DFT results

With PW91, we obtain for a lithium atom occupying a cadmium lattice site in CdNaP (P63mc) (substitution level 1/8) a calculated widest gap near the Fermi level of 0.264 eV and a calculated gap between filled and empty levels of 0.000 eV.
With MACE-MPA-0+D3(BJ) (machine-learned potential), we obtain for Al5In3O12 (P1) a transverse speed of sound in a polycrystal of 4.243 km/s and an elastic Debye temperature of 661.8 K.